Computed values

Task: estimate the r2SCAN ΔSCF result for a Hf atom (bonded to 5 O at 1.95 to 2.43 Å; 4.1 Å from the defect's centre; 2.7 Å into the monoclinic HfO2(001) from the electrode's outer plane) at a Ti vacancy (in the electrode's outer plane) in a stack of m-HfO2(001) between two Ti3AlC(001) contacts (remark: atoms' shifts narrowly missed their lab check; one small model of the interface; atoms move off their sites; the stack's own moments are left out; a final state screened by an electron from the metal, up to 1 eV under the poorly screened one; the oxide's binding energies are probably too high).
Answer: Hf 4f BE shift vs. HfF4(g) (solid from E_F, gas from E_vac) -9.14 eV

Task: estimate the PBEsol ΔSCF on r2SCAN geometries result for a Hf atom (bonded to 5 O at 2.00 to 2.29 Å and 1 N at 2.12 Å; bonded to the added N; 3.5 Å into the amorphous HfO2 from the electrode's outer plane) at interstitial N (1.6 Å into the amorphous HfO2 from the electrode's outer plane) in a stack of sandwich of non-crystalline HfO2 between TaN(001) slabs (oxygen content raised by 4.8 atoms per nm²) (remark: atoms' shifts narrowly missed their lab check; one small model of the interface; the stack has a lower, rebuilt form; includes a wider rearrangement of the stack; the oxide's binding energies are probably too high).
Answer: Hf 4f BE shift vs. HfF4(g) (solid from E_F, gas from E_vac) -8.38 eV